1. hexagonal InN, Mo in an interstitial position (Mo_i): r²SCAN (remark: the guest may have taken a host atom's site) distance from the Mo atom to its nearest neighbour, N (charge +6) 1.85 Å
2. monoclinic Al3N4Y (#8), Mo on the Al site (Mo_Al), atomically ordered alloy, substitution at the 2a Wyckoff site, 4 neighbouring N atoms, average site–N distance 1.95 Å: DD-RSH-CAM (remark: this charge state isn't settled) distance from the Mo atom to its nearest neighbour, N (charge +3) 1.84 Å, displacement of the Mo atom from the lattice site (charge +3) 0.14 Å, distance from the Mo atom to its nearest neighbour, N (charge +2) 1.84 Å, displacement of the Mo atom from the lattice site (charge +2) 0.10 Å, distance from the Mo atom to its nearest neighbour, N (charge +1) 1.96 Å, displacement of the Mo atom from the lattice site (charge +1) 0.19 Å
3. wurtzite AlN (P63mc), Mo on Al's site: r²SCAN (remark: this charge state isn't settled) distance from the Mo atom to its nearest neighbour, N (charge 0) 2.05 Å, displacement of the Mo atom from the lattice site (charge 0) 0.16 Å
4. h-BN, Mo in an interstitial position (Mo_i): DD-RSH-CAM distance from the Mo atom to its nearest neighbour, N (charge +3) 2.24 Å, distance from the Mo atom to its nearest neighbour, N (charge +2) 2.25 Å, distance from the Mo atom to its nearest neighbour, N (charge +1) 2.27 Å, distance from the Mo atom to its nearest neighbour, B (charge 0) 2.28 Å, distance from the Mo atom to its nearest neighbour, B (charge -2) 2.20 Å
5. GaAl7N8 (Cm), Mo on Al's site, an ordered alloy, on the 4b site with 4 N neighbours at a mean 1.89 Å: r²SCAN distance from the Mo atom to its nearest neighbour, N (charge -2) 2.14 Å, displacement of the Mo atom from the lattice site (charge -2) 0.25 Å
6. monoclinic Al7N8Sc (#8), Mo on the Al site (Mo_Al), atomically ordered alloy, substitution at the 2a Wyckoff site, 4 neighbouring N atoms, average site–N distance 1.91 Å: DD-RSH-CAM distance from the Mo atom to its nearest neighbour, N (charge +3) 1.83 Å, displacement of the Mo atom from the lattice site (charge +3) 0.03 Å, distance from the Mo atom to its nearest neighbour, N (charge +2) 1.89 Å, displacement of the Mo atom from the lattice site (charge +2) 0.12 Å, distance from the Mo atom to its nearest neighbour, N (charge +1) 1.94 Å, displacement of the Mo atom from the lattice site (charge +1) 0.26 Å
7. wurtzite GaN (#186), Mo in an interstitial position (Mo_i): r²SCAN distance from the Mo atom to its nearest neighbour, N (charge +4) 1.76 Å, distance from the Mo atom to its nearest neighbour, N (charge +3) 2.04 Å, distance from the Mo atom to its nearest neighbour, N (charge +2) 2.07 Å, distance from the Mo atom to its nearest neighbour, N (charge +1) 2.24 Å